First-principles data

rhombohedral Sc5N4P (R-3m) was studied in r2SCAN meta-GGA, where its calculated E_gap equals 0.00 eV.

monoclinic ZrGeSiO6 (P2) was studied in HSE06 hybrid DFT, where its calculated E_gap equals 6.13 eV.